First-principles data

r2SCAN+U run on ZrWO4 (I4_1/amd, No. 141) finished: K0 = 279 GPa
r2SCAN+U run on CaLaCrTiO6 (Pc, No. 7) finished: K0 = 191 GPa